PBEsol+DMFT gives the nickel iodide NiI3 in R-3, No. 148 a calculated electronic band gap of 0.00 eV.
HSEsol gives the (110) surface of ZrTiPdIn in P4mm (8.5 Å film) a calculated electronic band gap of 0.00 eV.